1. BaMgB2O5 (C2), Rb substituting for Ba, 1 in 6: PBEsol net spin moment of the cell 0.978 μB, largest spin moment on one atom 0.061 μB
2. Mo2S3Se (R3m), I_Se defect (site 1 of 2), substituted fraction x = 1/6: r2SCAN (remark: doubtful: it includes the strain energy of another functional's geometry) substitution energy 1.91 eV